Si• with Ge, O and Si back bonds near the interface of HfO₂/SiO₂ on Si₀.₇₅Ge₀.₂₅(001) coherently strained to Si, 0.6 Å into the Si0.75Ge0.25 from interface 1, the upper (001) face of Si0.75Ge0.25 against SiO2, total charge 0, reaction: Si-H + NH3 → Si-NH2 + H2 by DFT (r2SCAN) (remark: one path at one site in one model; an end point may not be fully relaxed; not checked against measurements) => energy of the initial state relative to the neutral passivated site alone and NH3 in the gas -1.89 eV, energy of the transition state relative to the neutral passivated site alone and NH3 in the gas 1.81 eV